| Crystal | Symmetry | System | Functional | Remark | Result |
|---|---|---|---|---|---|
| RhCo₃N | No. 221 | - | PBEsol+DMFT | - | long-time d-shell moment in the paramagnet (maximum over sites) 0.822 μ_B; maximum equal-time d-shell moment 1.644 μ_B |
| Au₂AgIn | No. 119 | - | r2SCAN+SOC | - | density of states within about 0.2 eV of the Fermi energy 0.283 states/eV per atom; Fermi velocity averaged over the Fermi surface 11.03 10⁵ m/s |
| Ba4SrSn3O12 | Im-3m | neutral Sr-on-Ba antisite, 40-atom cell | r²SCAN | - | density of states within about 0.4 eV of the Fermi energy 0.761 states/eV per atom |
| CoNiInSb | P21 | (100) surface, 9.7 Å film | HSE | - | calculated band gap 0.00 eV |
| YCu3Ga2 | P63/mmc | (10-10) surface, 10.6 Å film | LDA | - | density of states within about 0.2 eV of the Fermi energy 0.458 states/eV per atom |
| Ta₂MoSi₂C₅ | No. 156 | - | TPSS | doubtful: it includes the strain energy of another functional's geometry | formation energy from the elements 0.13 eV per atom |
| MgSc₂Pt₂ | No. 127 | neutral point defect Ptᵢ, 30-atom simulation cell, with respect to the elemental phases | GGA-PBEsol | - | energy of formation 0.10 eV |
| alpha-WP₂ | - | point defect Sr_W, 1-in-12 replacement | GGA-PBEsol | - | density of states within about 0.4 eV of the Fermi energy 0.334 states/eV per atom |
| Mg₂PbF₆ | No. 162 | neutral point defect Vac_F, supercell of 27 atoms | WC | - | calculated widest band gap in the vicinity of the Fermi level 3.700 eV; calculated occupied-unoccupied gap 0.636 eV |
| Hf₄IrCo₃ | No. 166 | neutral point defect Co_Ir, 32-atom simulation cell, with respect to the elemental phases | r²SCAN | - | energy of formation 1.42 eV |
| Zr₄CoAg | No. 124 | (1 0 1) face, thickness t = 6.2 Å | r2SCAN+rVV10 | - | WF 3.53 eV |
| In₃Al₃PAs₅ | No. 1 | neutral point defect Vac_In (site 3 of 3), 36-atom simulation cell, with respect to the elemental phases | HSE | doubtful: it includes the strain energy of another functional's geometry | energy of formation 4.36 eV |